Computed values

crystal, functional, remark, result
dissociation of adsorbed RuI3 into adsorbed RuI2 and I on Ru(0001), harmonic transition-state theory on r2SCAN+rVV10//rev-vdW-DF2, the same calculation in rev-vdW-DF2 missed its lab check on barriers, "log10(kf/s⁻¹) at 200 °C 10.8; log10(kf/s⁻¹) at 300 °C 11.1; log10(kf/s⁻¹) at 400 °C 11.3; log10 of the reverse rate coefficient in s⁻¹ per surface site at 300 °C, for unit coverages of the reacting species 8.7"
elementary step *Zn(C2H5)2 + *MoO2I2 → *Zn(C2H5)2I + *MoO2I on the Mo(110) surface, harmonic transition-state theory on r2SCAN+rVV10//rev-vdW-DF2, "the same calculation in rev-vdW-DF2 missed its lab check on barriers; only an estimate, as no saddle converged; a reactant or product has no intact minimum", "log10 of the forward rate coefficient in s⁻¹ per surface site at 200 °C, for unit coverages of the reactants 0.8; log10 of the forward rate coefficient in s⁻¹ per surface site at 300 °C, for unit coverages of the reactants 2.7; log10 of the forward rate coefficient in s⁻¹ per surface site at 400 °C, for unit coverages of the reactants 4.1"
the reaction CCHCHCO* → CHCHC* + CO* on Rh(111), harmonic transition-state theory on RPBE//rev-vdW-DF2, -, "log10(kf/s⁻¹) at 200 °C 6.8; log10(kf/s⁻¹) at 300 °C 8.1; log10(kf/s⁻¹) at 400 °C 9.0; log10 of the reverse rate coefficient in s⁻¹ per surface site at 300 °C, for unit coverages of the reacting species 1.9"